| Compound | Symmetry | System | Functional | Remark | Result |
|---|---|---|---|---|---|
| BiSn$_2$SbSe$_5$ | R3m | - | LAK | - | D(E) averaged from about 0.2 eV below to about 0.2 eV above E$_F$ 0.074 states/eV per atom |
| NiPdIn4 | P4/mmm | - | DFT-r2SCAN | - | D(E) averaged from about 0.2 eV below to about 0.2 eV above E$_F$ 0.413 states/eV per atom |
| Y$_3$Si$_2$ | R$\bar{3}$m | - | r2SCAN+D3(BJ) | - | D(E) averaged from about 0.2 eV below to about 0.2 eV above E$_F$ 1.077 states/eV per atom |
| NiCo$_2$Ge$_2$ | R3m | under 4 GPa | DFT-r2SCAN | - | D(E) averaged from about 0.2 eV below to about 0.2 eV above E$_F$ 0.479 states/eV per atom |
| Zr$_2$ZnN | R$\bar{3}$m | - | LAK | - | D(E) averaged from about 0.2 eV below to about 0.2 eV above E$_F$ 0.422 states/eV per atom; ⟨v$_F$⟩ 4.244 10⁵ m/s |
| Al$_5$Ag | P$\bar{6}$2m | - | BEEF-vdW | - | D(E) averaged from about 0.2 eV below to about 0.2 eV above E$_F$ 0.425 states/eV per atom |
| Ga$_3$IrLa | I4mm | - | DFT-r2SCAN | - | D(E) averaged from about 0.2 eV below to about 0.2 eV above E$_F$ 0.554 states/eV per atom; isotropically averaged Drude plasma energy 4.894 eV; unscreened plasma energy in the basal plane 5.329 eV; bare c-axis plasma frequency ω$_p$,c 3.883 eV; ρ$_{0λ}$ averaged over transport directions 12.53 10⁻¹⁶ Ω m²; resistivity–mean free path product in the basal plane 10.27 10⁻¹⁶ Ω m² |
| Al$_3$GaN$_3$As | P3m1 | under biaxial strain of -2.4% in the (0001) plane | DFT-HSE06 | - | D(E) averaged from about 0.2 eV below to about 0.2 eV above E$_F$ 0.094 states/eV per atom; average in-plane normal stress (+ tensile, − compressive) -7.886 GPa |
| V$_2$TiZrSi$_2$ | P4mm | - | DFT-PBEsol | - | D(E) averaged from about 0.2 eV below to about 0.2 eV above E$_F$ 0.503 states/eV per atom; C11 189.4 GPa; C12 205.2 GPa; C13 92.40 GPa; C33 344.6 GPa; C44 101.8 GPa |
| Zr$_2$Si | I4/mcm | ε$_{biax}$ = +1.6% in the (001) plane, all other strains zero | DFT-HSE06 | - | D(E) averaged from about 0.2 eV below to about 0.2 eV above E$_F$ 0.392 states/eV per atom; strain energy 9.618 meV per atom; average in-plane normal stress (+ tensile, − compressive) 4.786 GPa |
| La2ZnIn | Pmm2 | - | SOGGA | - | D(E) averaged from about 0.2 eV below to about 0.2 eV above E$_F$ 0.825 states/eV per atom; ⟨v$_F$⟩ 2.709 10⁵ m/s |
| Cu$_2$Nb$_3$ | I4/mmm | in the V$_3$Cu$_2$ lattice | DFT-r2SCAN | - | D(E) averaged from about 0.2 eV below to about 0.2 eV above E$_F$ 0.577 states/eV per atom; isotropically averaged Drude plasma energy 6.177 eV; unscreened plasma energy in the basal plane 6.522 eV; ρ$_{0λ}$ averaged over transport directions 8.031 10⁻¹⁶ Ω m²; resistivity–mean free path product in the basal plane 7.171 10⁻¹⁶ Ω m²; ρ$_0$ × λ (∥ c) 10.57 10⁻¹⁶ Ω m² |
| Ti2S2SeTe | P3m1 | - | rVV10 | - | D(E) averaged from about 0.2 eV below to about 0.2 eV above E$_F$ 0.441 states/eV per atom |
| CuPdO$_2$ | R$\bar{3}$m | - | DFT-HSE06 | doubtful: the run may have ended in a false, metastable or unconverged electronic or spin state | D(E) averaged from about 0.2 eV below to about 0.2 eV above E$_F$ 0.527 states/eV per atom; ⟨v$_F$⟩ 4.140 10⁵ m/s |
| RhBaSiO$_6$ | P312 | - | LAK | - | D(E) averaged from about 0.2 eV below to about 0.2 eV above E$_F$ 0.189 states/eV per atom; near-E$_F$ spin polarization 58.05 %; maximum site-projected spin moment 1.367 μB |
| RhCuMo$_2$ | P4/mmm | in the Mo$_2$IrRh lattice | DFT-PBEsol | - | D(E) averaged from about 0.2 eV below to about 0.2 eV above E$_F$ 1.014 states/eV per atom; ⟨v$_F$⟩ 3.481 10⁵ m/s; isotropically averaged Drude plasma energy 5.805 eV; unscreened plasma energy in the basal plane 5.971 eV; bare c-axis plasma frequency ω$_p$,c 5.458 eV; ρ$_{0λ}$ averaged over transport directions 6.700 10⁻¹⁶ Ω m² |
| Mo$_2$WC$_3$ | Amm2 | - | mBEEF | - | D(E) averaged from about 0.2 eV below to about 0.2 eV above E$_F$ 0.182 states/eV per atom |
| Zn$_4$YAl | P6/mmm | - | DFT-PBEsol | - | D(E) averaged from about 0.2 eV below to about 0.2 eV above E$_F$ 0.301 states/eV per atom; shear modulus (VRH average) 39.55 GPa; Hill Young's modulus E$_H$ 102.8 GPa; C11 160.9 GPa; C12 66.80 GPa; C13 47.69 GPa |
| AgAuMg$_2$ | I$\bar{4}$m2 | - | LAK | - | D(E) averaged from about 0.2 eV below to about 0.2 eV above E$_F$ 0.196 states/eV per atom; ⟨v$_F$⟩ 11.37 10⁵ m/s; relative total energy (Fm$\bar{3}$m phase taken as zero) 57.62 meV per atom |
| ZnCuPtHf | F$\bar{4}$3m | - | DFT-r2SCAN | - | D(E) averaged from about 0.2 eV below to about 0.2 eV above E$_F$ 0.513 states/eV per atom; ⟨v$_F$⟩ 5.216 10⁵ m/s; isotropically averaged Drude plasma energy 5.048 eV; ρ$_{0λ}$ averaged over transport directions 10.90 10⁻¹⁶ Ω m² |
| RuIrCaSi$_2$ | I$\bar{4}$m2 | in the CaIrRuGe$_2$ lattice | DFT (LDA) | - | D(E) averaged from about 0.2 eV below to about 0.2 eV above E$_F$ 0.475 states/eV per atom |
| VB | I4$_1$/amd | - | DFT-PBEsol | - | D(E) averaged from about 0.2 eV below to about 0.2 eV above E$_F$ 0.335 states/eV per atom; relative total energy (Cmcm phase taken as zero) 9.59 meV per atom |
| Mn2InGa | P4/mmm | on the lattice of Ti2InGa | HISS | - | D(E) averaged from about 0.2 eV below to about 0.2 eV above E$_F$ 0.280 states/eV per atom; near-E$_F$ spin polarization -11.93 %; maximum site-projected spin moment 4.384 μB |
| TaCaN$_2$ | R$\bar{3}$m | - | DFT-HSE06 | - | D(E) averaged from about 0.2 eV below to about 0.2 eV above E$_F$ 0.255 states/eV per atom; ⟨v$_F$⟩ 7.156 10⁵ m/s |
| TiTaC | P31m | - | r2SCAN+SOC | - | D(E) averaged from about 0.2 eV below to about 0.2 eV above E$_F$ 0.656 states/eV per atom |
| GaAl$_2$Zr | P4/mmm | in the ZrZn$_2$Ga lattice | DFT-r2SCAN | - | D(E) averaged from about 0.2 eV below to about 0.2 eV above E$_F$ 0.413 states/eV per atom; ⟨v$_F$⟩ 7.618 10⁵ m/s; isotropically averaged Drude plasma energy 7.046 eV; unscreened plasma energy in the basal plane 6.847 eV; bare c-axis plasma frequency ω$_p$,c 7.428 eV; ρ$_{0λ}$ averaged over transport directions 9.167 10⁻¹⁶ Ω m² |
| Ni$_5$Ta | F$\bar{4}$3m | -1.2% strain applied along the [111] axis | r2SCAN+rVV10 | - | D(E) averaged from about 0.2 eV below to about 0.2 eV above E$_F$ 0.695 states/eV per atom |
| Mn2FeGa | P4/mmm | - | HISS | doubtful: it relaxed to a cell whose proportions differ from the given one's by over 8% | D(E) averaged from about 0.2 eV below to about 0.2 eV above E$_F$ 0.221 states/eV per atom; near-E$_F$ spin polarization 5.38 %; maximum site-projected spin moment 4.289 μB |
| Mg$_2$Ni$_3$W | P4/mmm | - | MS0 | - | D(E) averaged from about 0.2 eV below to about 0.2 eV above E$_F$ 0.561 states/eV per atom |
| SnCGeSi$_5$ | Pmm2 | [001]–[010] shear strain: +2.25% | DFT-HSE06 | - | D(E) averaged from about 0.2 eV below to about 0.2 eV above E$_F$ 0.048 states/eV per atom; strain energy 2.297 meV per atom; shear stress τ 1.718 GPa |
| NiSc$_2$Sb | Amm2 | - | DFT-r2SCAN | - | D(E) averaged from about 0.2 eV below to about 0.2 eV above E$_F$ 0.511 states/eV per atom; ⟨v$_F$⟩ 3.228 10⁵ m/s |
| GaZnCoCu | F$\bar{4}$3m | - | DFT-PBEsol | - | D(E) averaged from about 0.2 eV below to about 0.2 eV above E$_F$ 0.590 states/eV per atom; ⟨v$_F$⟩ 5.081 10⁵ m/s; near-E$_F$ spin polarization -14.08 %; shear modulus (VRH average) 41.59 GPa; Hill Young's modulus E$_H$ 114.9 GPa; C11 171.4 GPa |